Compound, Symmetry, Case, Theory, Remark, Result
Cu2SiTe3, Cm, Cm-ordered, PBEsol, -, computed band gap 0.00 eV
Ta3Pd2 intermetallic, I4/mmm, -, LAK, doubtful: it includes the strain energy of another functional's geometry, E_f -0.22 eV atom⁻¹